Simulation summary

- La$_2$Pt$_4$GaAs$_3$ (P-4m2): r2SCAN meta-GGA formation enthalpy -1.04 eV/atom
- BaCu$_2$Sn (P6$_3$/mmc): r2SCAN meta-GGA formation enthalpy -0.28 eV/atom
- Hf$_2$IrCu (P2$_1$/m): r2SCAN meta-GGA formation enthalpy -0.66 eV/atom
- AgCuIn$_2$Se$_4$ (I-4): r²SCAN+rVV10 formation enthalpy -0.51 eV/atom
- Rb2GdIrO6 (Fm-3m): r2SCAN meta-GGA formation enthalpy -1.83 eV/atom
- Nb$_3$Sb$_2$S$_6$ (P6$_3$/mcm): r2SCAN meta-GGA formation enthalpy -0.99 eV/atom
- BaYTe2 (R-3m): r²SCAN+rVV10 formation enthalpy -1.82 eV/atom
- VNiPd$_{14}$ (P4/mmm): r2SCAN meta-GGA formation enthalpy -0.08 eV/atom
- VCoTe₂ (#64): r²SCAN+rVV10 formation enthalpy -0.29 eV/atom
- filled skutterudite NdOs$_4$P$_{12}$: r2SCAN meta-GGA formation enthalpy -0.68 eV/atom
- LaSn$_2$Bi$_2$ (Cmcm): r²SCAN+rVV10 formation enthalpy -0.44 eV/atom
- Sc3RhAu2 (P4/mmm): r2SCAN meta-GGA formation enthalpy -0.91 eV/atom
- NiPd$_5$Au$_4$ (P4/mmm): r2SCAN meta-GGA formation enthalpy -0.08 eV/atom
- ZnSeO$_4$·H$_2$O (C2/c): r2SCAN meta-GGA formation enthalpy -1.07 eV/atom; vs measured: formation enthalpy = -993 kJ/mol for ZnSeO4(H2O), or -1.14 eV/atom
- LaAg$_6$Zn$_6$ (Immm): r2SCAN meta-GGA formation enthalpy -0.18 eV/atom
- C$_8$H$_{12}$N$_6$O$_6$ (P2$_1$/c): r²SCAN+rVV10 formation enthalpy -0.50 eV/atom